DFT results

Q: What does r2SCAN+rVV10//rev-vdW-DF2 give for the C2H4/RhAl(110) adsorption system (Al/Rh-terminated, 11.9 Al/nm² preadsorbed) (1.01 nm² of surface per periodic cell) (remark: the same calculation in rev-vdW-DF2 missed its lab check on clean surfaces)?
A: The ΔE_ads (negative for stable adsorption) is -1.18 eV and the shift in adsorption energy vs. the clean surface (positive if weaker) is 0.09 eV.

Q: What does DD-PBE0 on HSE06 geometries give for the Li_i–Al_Hf center in monoclinic hafnium dioxide (charge +1, spin 1/2, about C1 symmetry, nucleus: Al with 5 O at 1.82 to 1.95 Å and 1 Li at 2.41 Å, part of the defect, 1.9 Å from the atom with the most spin) (remark: the isotropic part lacks core polarization)?
A: The ²⁷Al Fermi contact coupling A_iso is -11.7 MHz and the ²⁷Al dipolar hyperfine coupling b (A_∥ = a_iso + 2b) is 0.76 MHz.

Task: estimate the r2SCAN+rVV10 result for the polar Pca2₁ phase of HfO2 with 6.25 cat.% La and compensating vacancies on 1.56% of O sites (epitaxial constraint: polar phase (001), biaxial strain +3%, orientation of lowest energy for this phase, 1 SQS, Hf30La2O63).
Answer: average Bader charge per La atom 2.15 e, average Bader charge per Hf atom 2.73 e and average Bader charge per O atom -1.37 e

Task: estimate the PBEsol on HSE06 geometries result for As_In in InP (indium(III) phosphide) (charge +1, spin 1/2, about Td symmetry, nucleus: In with 4 P at 2.55 to 2.56 Å, 4.93 Å from the atom with the most spin, mean of 6 alike).
Answer: spin density integrated over the atom's Voronoi cell 0.000 electrons